DFT results

| Crystal | Space group | Method | me* [mₑ] |
|---|---|---|---|
| Al2TeO6 | P321 | r2SCAN meta-GGA | 0.48 |
| Sr3SbP | Pnma | r²SCAN+rVV10 | 0.27 |
| Mg4MnO5 | C2/m | r²SCAN+U | 0.37 |
| K3YIr2O9 | P6_3/mmc | r2SCAN meta-GGA | 2.20 |
| Rb2LiAlBi2 | Ibam | r²SCAN+rVV10 | 0.12 |
| K2NiH6 | Fm-3m | r2SCAN meta-GGA | 0.76 |
| RbKIn2I4 | P2/m | r²SCAN+rVV10 | 0.46 |
| NaTlBeCl4 | P2_1/m | r²SCAN+rVV10 | 0.93 |
| Mn(OH)Br | P63mc | r²SCAN+U+rVV10 | 0.36 |
| Ba2(OH)2BrCl | P3m1 | r2SCAN meta-GGA | 0.43 |
| TiOSCl6 | P-1 | r²SCAN+U+rVV10 | 6.70 |
| BiSc2OsO8 | Cmmm | r2SCAN meta-GGA | 0.32 |
| Li3CrO4Cl | P4/nmm | r2SCAN meta-GGA | 4.20 |
| BaPt(CN)4·4H2O | C2/c | r²SCAN+rVV10 | 0.43 |
| Mg6Ge2Si | Immm | r2SCAN meta-GGA | 0.27 |
| NaBi2Cl7 | P-1 | r²SCAN+rVV10 | 1.20 |
| C12H13N3O4S | P-1 | r²SCAN+rVV10 | 8.00 |
| AlGeI | Cmcm | r²SCAN+rVV10 | 0.32 |
| ScI2Br | Immm | r²SCAN+rVV10 | 0.95 |
| C6H3N5 | P2_1/c | r²SCAN+rVV10 | 4.90 |
| CoMnCrO4 | Imma | r²SCAN+U | 1.10 |
| Na3BP2 | P21/c | r2SCAN meta-GGA | 1.20 |
| MnRe2O8 | C2/m | r²SCAN+U+rVV10 | 2.70 |
| aragonite-type AmBO3 | - | r2SCAN meta-GGA | 7.20 |